Ag2Zr(SeO3)2F2 [Cmce], S on F's site, site 8f at 0 0.09 0.12, in equilibrium with the phases into which the crystal would decompose by r²SCAN with HSE06 band edges (remark: further charges may be stable) => formation energy with Fermi level at valence band top (charge +1) 3.72 eV, formation energy with Fermi level at valence band top (charge 0) 5.36 eV, formation energy with Fermi level at valence band top (charge -1) 6.94 eV
Zr9Mo4O3 [P63/mmc], (0001) surface, ending in MoO3 over 3 Zr and, on the other side, ending in 3 Zr over Zr3Mo3 by DFT (r2SCAN) => mean surface energy 2.33 J/m², mean tensile surface stress averaged over directions 1.1 N/m
LiTiF5 [C2/c], Al on Ti's site by DD-RSH-CAM (remark: further charges may be stable) => transition level above valence band (+1/0) 3.84 eV, transition level below conduction band (+1/0) 6.97 eV, transition level above valence band (0/-1) 4.63 eV, transition level below conduction band (0/-1) 6.17 eV
(1 1 1)-oriented PbS surface [Cmcm], top layer PbS, then PbS by r²SCAN+rVV10 => tensile surface stress averaged over directions 0.0 N/m
(1 1 0)-oriented tetragonal Mo5Si3 surface [I4/mcm], top layer 2 Si, then 2 Mo and, on the other side, top layer 2 Mo, then Si by DFT (r2SCAN) => mean surface energy 2.53 J/m², mean tensile surface stress averaged over directions 3.2 N/m
ZrO2 [Pca21], B on O's site, site 4a at 0.23 0.96 0.75 by r²SCAN with HSE06 band edges (remark: further charges may be stable) => transition level above valence band (+3/+1) 3.79 eV, transition level below conduction band (+3/+1) 1.70 eV, transition level above valence band (+1/-3) 4.19 eV, transition level below conduction band (+1/-3) 1.30 eV
Sn2O3 [R-3], interstitial H, in the growth that favours it most by r²SCAN+rVV10 with HSE06 band edges => formation energy with Fermi level in mid gap 1.58 eV
In3Ga5O12 [Ia-3d], Ga and In on each other's sites, charge: 0 by DFT (r2SCAN) => energy to exchange two nearby atoms 1.72 eV